Calculated properties

When the (100) tetragonal Pt₄Rh₄Ru surface (I4/mmm) (d_slab = 8.2 Å) is calculated with HSE06, the vacuum work function is 4.53 eV. When the (001) tetragonal Ga₄Rh surface (P4̄2₁c) (d_slab = 9.7 Å) is calculated with HSE06, the vacuum work function is 4.42 eV. We ran HISS on a (001) film of Sc5Si2Te2 (about 11 Å thick (on the ordered crystal's own axes), with Ga for the outermost Sc) and found that its vacuum work function is 4.11 eV. We ran HISS on the (11-20) surface of YScSe2 (P-3m1) (9.5 Å film) and found that its vacuum work function is 2.69 eV. When the (110) monoclinic Sn₂In₂Cu surface (C2/c) (d_slab = 11.2 Å) is calculated with GGA-PBEsol, the vacuum work function is 4.13 eV. When the (0001) rhombohedral Pd₃IrAs₈ surface (R3̄) (d_slab = 6.9 Å) is calculated with r²SCAN (remark: doubtful: the cells may differ in a second way, such as a distortion that only some of them made, so their differences needn't come from the stated change), the vacuum work function is 4.92 eV. We ran OFR2 on the (100) monoclinic Zn₄AgNi surface (C2/m) (d_slab = 17.2 Å) and found that its vacuum work function is 3.75 eV. We ran HSE06 on the (001) surface of Au5Zn2Al2 (C2/m) (15.5 Å film) and found that its vacuum work function is 4.46 eV.